compound, symmetry, system, theory, remark, result, experiment
AgReO4, I41/a, -, r2SCAN, -, E_f -1.41 eV/atom, formation enthalpy = -176 kcal/mol (298 K)
Ge3 Si4 Sn1, #160, "bismuth incorporated on the tin sublattice (BiSn), 1 in every 4 substituted", LDA, -, calculated E_LUMO − E_HOMO 0.000 eV, -
InBi, P4/nmm, "(100) surface, 9.8 Å film", SevenNet-l3i5 (machine-learned potential), -, specific surface energy 0.27 J/m^2, -
L12 CoPd3, -, "neutral palladium antisite on the cobalt site (PdCo), Co-rich environment, 32 atoms per supercell", SCAN, doubtful: it includes the strain energy of another functional's geometry, defect formation enthalpy ΔH_f -2.92 eV, -
Al4 As3 Sb1, #215, -, MACE-MPA-0 (machine-learned potential), -, compression modulus 70 GPa, -
MgAg, R-3m, "(10-10) surface, 5.2 Å film", PET-MAD-S 1.6 (machine-learned potential), -, specific surface energy 0.86 J/m^2, -
zinc-blende SiGe, #216, -, r2SCAN, -, volume per atom 21.5 A^3/atom, -
Mo1 Te4 W1, #164, -, LDA, -, calculated maximum bandgap in the neighbourhood of the Fermi energy 0.725 eV; calculated E_LUMO − E_HOMO 0.725 eV, -
Al3 Bi2 In1 Sb2, #42, -, PBE+D3(BJ), -, D_calc 6.650 g/cc; nearest-neighbor distance averaged over all atoms 2.814 angstrom; length of lattice vector a 8.854 angstrom; lattice constant b 8.871 angstrom; lattice parameter c 10.90 angstrom; mean In–neighbor distance (12 nearest neighbors) 3.428 angstrom, -
zinc-blende GaP, F-43m, "neutral P vacancy, 32-atom cell, Ga-rich", PBEsol, -, defect formation enthalpy ΔH_f 2.75 eV, -
Ti1 W1, #11, -, MACE-MPA-0 (machine-learned potential), -, volume per atom 16.2 A^3/atom, -
Ni2AsSb, P-6m2, "neutral As interstitial, 32-atom cell", PBEsol, -, largest displacement of a host atom 2.078 angstrom, -
Ga9 Nb1 Ta1 Zr1, #8, -, PET-OMat-S (machine-learned potential), -, volume per atom 16.6 A^3/atom, -
half-Heusler MgCuSn(110), -, d_slab = 6.5 Å, LDA, -, calculated E_g 0.00 eV, -
NaLaZr2O6, Imm2, "neutral La vacancy, 40-atom cell, from the pure elements", PBEsol, -, defect formation enthalpy ΔH_f 11.86 eV, -
CoIrNi2Si8, R-3m, -, LDA, doubtful: it includes the strain energy of another functional's geometry, alloy formation enthalpy from the R-3m parent compounds CoNiSi4 and IrNiSi4 9.310 meV/atom, -